Calculated properties

the reaction CHC(CF3)O* → CC(CF3)O* + H* on Ru(0001) / RPBE//rev-vdW-DF2 / activation barrier from the adsorbed reactant: 0.50 eV
elementary step AlH(CH3)2Cl* → AlH(CH3)Cl* + CH3* on Al3Sc(111) with mixed Al/Sc termination / r²SCAN+rVV10//rev-vdW-DF2 (remark: the same calculation in rev-vdW-DF2 missed its lab check) / activation barrier from the adsorbed reactant: 0.93 eV
SiFCH3(ads) → SiCH3(ads) + F(ads) on Si-terminated C54-phase TiSi2(111) / RPBE//rev-vdW-DF2 / activation barrier from the adsorbed reactant: 0.73 eV
elementary step IrO(CHD)* → IrO* + CHD* over Ir(111), chd: 1,3-cyclohexadiene / rev-vdW-DF2 (remark: this method missed its lab check) / activation barrier from the adsorbed reactant: 1.42 eV